formula & functional & shortest Al–Ir bond length between adsorbate and surface [angstrom] & shortest Al(adsorbate)–Al(surface) bond length [angstrom] & shortest H–Ir bond length between adsorbate and surface [angstrom] & Al–N bond distance in the adsorbate [angstrom] & C–N bond distance in the adsorbate [angstrom] & longest Al-H bond length in the adsorbate [angstrom] \\
\hline
AlH3(N(CH3)3) adsorbed on Al/Ir-terminated IrAl(110) & rev-vdW-DF2 & 2.51 & 2.91 & 1.65 & 2.08 & 1.49 & 2.01 \\